Simulation summary

| Crystal | Space group | Theory | Remark | Formation energy [eV/atom] |
|---|---|---|---|---|
| WMo2CrN4 | P-6m2 | PET-OMat-S (machine-learned potential) | - | -0.5 |
| ScGaIn2N4 | Pm | r2SCAN | - | -0.6 |
| Mg2RhAl3 | R-3m | r²SCAN+rVV10 | doubtful: it includes the strain energy of another functional's geometry | -0.4 |
| VSnS3Se | Ima2 | MACE-MPA-0 (machine-learned potential) | - | -0.5 |